First-principles data

Formula, Symmetry, System, Functional, Remark, Formation energy [eV]
SnAu4Mg2, C2/m, "neutral Mg_Sn center, 42-atom supercell, elemental reference states", SOGGA, doubtful: it includes the strain energy of another functional's geometry, -0.72
ordered LaAs0.8Sb0.2, Immm, "neutral V_Sb center, 50-atom supercell, elemental reference states", DFT-HSE06, doubtful: it includes the strain energy of another functional's geometry, 2.68
Al2GaIn3P6, Pm, "neutral Ga_In center (site 2 of 3), 24-atom supercell, elemental reference states", DFT-r2SCAN, -, -0.27
CoZr6Si2, P31m, "neutral O_i center, 27-atom supercell, elemental reference states", DFT-r2SCAN, -, -4.15
Au2Sr4N, I4/mmm, "neutral V_N center, 35-atom supercell, elemental reference states", DFT-r2SCAN, -, 1.48
VMo3S3Te5, P1, "neutral Vac_Te center (site 4 of 5), 24-atom supercell, elemental reference states", rVV10, doubtful: it relaxed to a cell whose proportions differ from the given one's by over 8%, 1.67
ordered Sn0.0625Si0.9375, P3m1, "neutral V_Si center (site 8 of 15), supercell of 64 atoms, under tin-rich conditions", MACE-MPA-0 (machine-learned potential), "doubtful: the cells may differ in a second way, such as a distortion that only some of them made, so their differences needn't come from the stated change", 2.88
InMgBr3, Pnma, "neutral V_Mg center, 40-atom supercell, elemental reference states", MACE-MPA-0 (machine-learned potential), -, 3.42
AlIn5N5As, P1, "neutral V_In center (site 3 of 5), 24-atom supercell, elemental reference states", DFT (LDA), doubtful: it includes the strain energy of another functional's geometry, 4.93
Zr2TaC2, C2/c, "neutral C vacancy, 30-atom cell, from the pure elements", DFT-HSE06, doubtful: it includes the strain energy of another functional's geometry, 2.74
Sn2PbCaO6, Amm2, "neutral O_i center, 30-atom supercell, elemental reference states", DFT-HSE06, -, 1.00
Zn2BeSe2Te, P3m1, "neutral V_Te center, 24-atom supercell, elemental reference states", DFT-HSE06, doubtful: it includes the strain energy of another functional's geometry, 4.00